Calculations on F at the Σ11 (113)[1-10] symmetric tilt grain boundary of fcc Al (substituting on the most open Al site, one solute atom per 0.93 nm²) with r²SCAN (remark: this method missed its lab check; the solute relaxes over 1 Å off that site) yield a segregation energy from its most stable form, off the lattice sites beside an empty Al site, in bulk Al (negative if bound) of -0.28 eV.